Si at the symmetric Σ11 (113)[1-10] tilt GB in face-centered cubic Cu (replacing Cu, 1.18 solute atoms per nm²) was studied in r²SCAN + Landauer transport (remark: this method missed its lab check on pure metals' clean boundaries; may not be converged), where its specific resistance added to the clean boundary's equals 0.0571 fΩ m², its specific resistance equals 0.122 fΩ m², its mean electron reflection probability equals 12.2 % and its Landauer conductance per area equals 0.9961 ×10¹⁵ S/m².
the carbon-containing Σ = 3 (110) twist boundary in body-centred cubic Mo (interstitially segregated, 4.75 solute atoms per square nanometre) was studied in LAK + Landauer transport (remark: the same calculation in r2SCAN missed its lab check on pure metals' clean boundaries; may not be converged), where its specific resistance added to the clean boundary's equals 0.16 fΩ m², its specific resistance equals 0.952 fΩ m², its mean electron reflection probability equals 51.4 % and its Landauer conductance per area equals 0.5402 ×10¹⁵ S/m².